Calculated properties

[r2SCAN-D4//ωB97X-D3(BJ)] an intermediate of the gas-phase oxidative addition Pt(CH3)2 + Si2H6 → Pt(SiH3)2(CH3)2, singlet, with both the old and the new bonds (remark: not checked against measurements): enthalpy at 298 K relative to the separated reactants = -152.3 kJ/mol
[GGA-PBEsol] C diffusion along the Σ5 (310)[001] symmetric tilt grain boundary in fcc Rh (remark: the same calculation in r2SCAN missed its lab check): energy of the substitutional C above the most stable state of C there = 1.60 eV, energy of the interstitial C above the most stable state of C there = 0.00 eV
[GGA-PBEsol] Cu_3/Si(100)-(2×1) with each dimer capped by one NH₂ and one H, all NH₂ groups lying along one side of the row, lowest-energy structure found, unreacted with the surface (remark: the same calculation in r2SCAN+rVV10 missed its lab check; an atom lies within the surface; may include a change of the surface itself; includes the cost of raising sunken adatoms to the surface; rests on an intact structure that is metastable against reacting with the surface; the flat form may be barely stable, or a saddle): binding energy per atom against isolated adatoms (positive if bound) = 0.46 eV, energy to detach one atom as an isolated adatom = 0.92 eV
[r2SCAN+rVV10] β-Si₃N₄(0001) slab carrying 6.0 OH and 6.0 NH surface groups per nm², bis(cyclopentadienyl)ruthenium adsorbed, 1.50 nm² surface unit cell (remark: the slab has a lower form): shortest distance from the molecule's Ru to the surface's H = 2.59 Å, net Bader charge of the adsorbed molecule = 0.07 e
[LDA] antipolar orthorhombic ZrO₂ (space group Pbca) in which gadolinium and gallium substitute for 3.12% and 3.12% of the cations, respectively, and 1.56% of the oxygen sites are left empty to compensate, 0 GPa, Zr₃₀GdGaO₆₃ quasirandom supercell, single configuration (remark: not checked against measurements): shortest edge of the pseudocubic cell = 4.996 Å, middle edge of the pseudocubic cell = 5.044 Å, longest edge of the pseudocubic cell = 5.206 Å
[B3LYP-D4/C-PCM with no outer waters] [Pt(NH₂OH)(H₂O)₃]²⁺(aq), square planar, singlet, ligand bound by 1 amine N, protonated at O on N; ligand, in any protonation state: hydroxylamine: O-H bond length of the most positive H = 0.976 Å, zero-point energy = 319.7 kJ/mol, coordination number of Pt = 4
[GGA-PBEsol] (101) surface of α-cristobalite SiO₂ with 4.9 Q³ silanols/nm², band of the skeletal bend at C bonded to Mo and O (mixed with the skeletal bend at Mo bonded to five C and O; the 2nd highest in wavenumber of 4 such; 3 modes per cell) at the reacting site after the step Mo(CO)6 → Mo(CO)5* + CO, 1.6 nm² supercell (remark: such values missed their lab check in r2SCAN+rVV10; the product may have lower forms): harmonic wavenumber (intensity-weighted mean) = 544 cm-1
[PBE0-D3(BJ)//ωB97X-D3(BJ)] gas-phase dissociative ionization e⁻ + Ir(iPr-amd)(CO) → Ir(CO) + iPr-amd⁺ (rearranged) + 2 e⁻, iPr-amd: N,N'-diisopropylacetamidinato (remark: not checked against measurements): thermochemical threshold energy at 0 K = 9.23 eV